Calculated properties

crystal, system, theory, remark, "ionisation energy (from the bulk band edge, mean of both faces) [eV]"
"free-standing ZrO₂ slab (parent phase: tetragonal P42/nmc, orientation: (001), cation layers: 2)", "indexed on a 3.6 × 3.6 × 5.2 Å cell, in-plane lattice relaxed, with areas as cut, bare", one-shot HSE06 on r²SCAN+rVV10 orbitals and geometries, this method missed its lab check; the k-mesh can miss a band edge, 8.63
a free-standing (110) film of 6 cation layers cut from tetragonal (P42/nmc) HfO2, "indexed on a 3.6 × 3.6 × 5.2 Å cell, with 1 × (O added as a peroxide) on each face per 26 Å² cell", r²SCAN+rVV10, the same calculation in HSE06 missed its lab check; it may have no barrier to the lower form; only metastable; the k-mesh can miss a band edge, 8.00